Simulation summary

crystal	space group	case	functional	remark	net spin within the atom's Voronoi cell [electrons]
α-quartz SiO2	P3221	As on Si's site, charge 0, spin 1/2, about C2 symmetry, nucleus: Si with 4 O at 1.61 to 1.63 Å, 3.13 Å from the atom with the most spin, mean of 2 alike	DD-PBE0 on HSE06 geometries	this charge is never the stable one	0.001
beta-SiC	-	C vacancy defect ($\mathrm{Vac_{C}}$), 3C polytype, charge +1, spin 1/2, about Cs symmetry, nucleus: Si with 3 C at 1.86 to 1.90 Å, 3.04 Å from the atom with the most spin	r²SCAN on HSE06 geometries	-	0.145